Q: What does r2SCAN on r2SCAN+rVV10 geometries give for a surface Hf atom (bonded to 6 O, and to F of the adsorbate; 1.1 Å below the adsorbate-free surface's top heavy atom; one of 2 alike) beside intact adsorbed MoF6 on bare, unpassivated (-111) surface of the monoclinic polymorph of HfO<sub>2</sub> (at a coverage of 0.76/nm²) (remark: at best metastable, as a reacted form is lower)?
A: The initial-state Bader charge of Hf (no core hole) is 2.65 e, the Bader charge on core-ionised Hf, counting the hole's positive charge is 2.80 e and the max–min spread in initial-state Hf 4f7/2 chemical shifts among like atoms is 0.08 eV.